DFT results

With r²SCAN, we obtain for TbAuIn [P-62m] a n(Tb 5d) per atom summed over filled states of 2.2, a normalized first moment of the occupied Tb 5d projected density of states about E_F of -2.58 eV, a n(Au 5d) per atom summed over filled states of 9.5, a normalized first moment of the occupied Au 5d projected density of states about E_F of -5.28 eV, a n(In 5s) per atom summed over filled states of 1.2 and a normalized first moment of the occupied In 5s projected density of states about E_F of -6.03 eV. With r²SCAN, we obtain for MgCuSi [Imm2] a n(Cu 3d) per atom summed over filled states of 9.8, a normalized first moment of the occupied Cu 3d projected density of states about E_F of -3.98 eV, a n(Si 3p) per atom summed over filled states of 3.7 and a normalized first moment of the occupied Si 3p projected density of states about E_F of -3.89 eV. Calculations on Zr2Cu2SnSiAs2 [P-4m2] with r²SCAN yield a n(Sn 5p) per atom summed over filled states of 2.7, a normalized first moment of the occupied Sn 5p projected density of states about E_F of -4.11 eV, a n(Si 3p) per atom summed over filled states of 2.9, a normalized first moment of the occupied Si 3p projected density of states about E_F of -3.78 eV, a n(As 4s) per atom summed over filled states of 1.6 and a normalized first moment of the occupied As 4s projected density of states about E_F of -12.32 eV. Calculations on Ca3In2Si3O12 [Ia-3d] with r²SCAN yield a n(O 2p) per atom summed over filled states of 5.2 and a band center ε_2p − E_VBM of occupied O states of -2.03 eV. Calculations on RbH2ICl8 [P-1] with r2SCAN+rVV10 yield a n(Rb 4p) per atom summed over filled states of 6.0, a band center ε_4p − E_VBM of occupied Rb states of -8.90 eV, a n(H 1s) per atom summed over filled states of 0.4, a band center ε_1s − E_VBM of occupied H states of -5.11 eV, a n(I 5p) per atom summed over filled states of 3.3 and a n(Cl 3p) per atom summed over filled states of 5.4. Calculations on Cr6GaAs [R-3] with r²SCAN yield a n(As 4s) per atom summed over filled states of 1.6, a normalized first moment of the occupied As 4s projected density of states about E_F of -12.50 eV, a n(As 4p) per atom summed over filled states of 3.9 and a normalized first moment of the occupied As 4p projected density of states about E_F of -4.93 eV. Calculations on CuC8H16S4Br [I4] with r2SCAN+rVV10 yield a n(Cu 3d) per atom summed over filled states of 9.8, a band center ε_3d − E_VBM of occupied Cu states of -1.33 eV, a n(C 2p) per atom summed over filled states of 3.2, a n(H 1s) per atom summed over filled states of 0.6, a band center ε_1s − E_VBM of occupied H states of -6.95 eV and a n(S 3p) per atom summed over filled states of 4.1. Calculations on VCoB [Cmcm] with r²SCAN yield a n(V 3d) per atom summed over filled states of 3.9, a normalized first moment of the occupied V 3d projected density of states about E_F of -2.82 eV, a n(Co 3d) per atom summed over filled states of 7.7, a normalized first moment of the occupied Co 3d projected density of states about E_F of -3.08 eV, a n(B 2p) per atom summed over filled states of 2.7 and a normalized first moment of the occupied B 2p projected density of states about E_F of -5.11 eV.